Formula; Space group; Case; Method; Remark; Result; measured
fluorite-type PtAl2; Fm-3m; (111) surface, 3.4 Å film; PBEsol; doubtful; density of states within about 0.2 eV of the Fermi level 0.558 states/eV per atom; -
(100) Ag₂InAlSe₄ surface; I-4; slab thickness = 9.0 Å; PBEsol; -; ionization potential 5.7 eV; -
Sn₂Si₃Ge₅; P3m1; -; PBE; -; energy of formation 0.1 eV per atom; -
zinc zirconate (ZnZrO₃); R3c; -; SevenNet-l3i5+D3(BJ) (machine-learned potential); -; bulk modulus 158 GPa; -
lutetium disilicate (Lu₂Si₂O₇); C2/m; (110) slab, slab thickness = 10.7 Å; PBE; -; ionization potential 6.5 eV; -
dimagnesium silicide (Mg₂Si); -; (111)-oriented film, film thickness ~15 Å; HSE06@PBE; -; theoretical band gap 0.9 eV; -
GaAl4P5; Imm2; neutral P-on-Al antisite (site 2 of 2), 30-atom cell; LDA; -; "theoretical widest gap near the Fermi level 0.811 eV; theoretical gap between filled and empty levels 0.126 eV"; -
rhombohedral germanium(II) selenide; -; atomically thin sheet, number of layers: 2; rev-vdW-DF2; -; cleavage energy 0.7 J/m²; -
NaLiAg2Cl4; Pmm2; -; PBE0@PBE; -; theoretical band gap 4.4 eV; -
Fe4Ni; I4/mmm; (001) surface, 14.2 Å film; PBE; doubtful; density of states within about 0.2 eV of the Fermi level 1.017 states/eV per atom; -
θ-aluminum(III) oxide; -; -; LDA; doubtful: it includes the strain energy of another functional's geometry; energy of formation -3.3 eV per atom; Al2O3 (α, R-3c): formation enthalpy = -399 kcal/mol (298 K)
Sn2SiGe3; P3m1; Sb substituting for Sn (next to 3 Ge and 1 Si), 1 in 8; r2SCAN; -; substitution energy 0.6 eV; -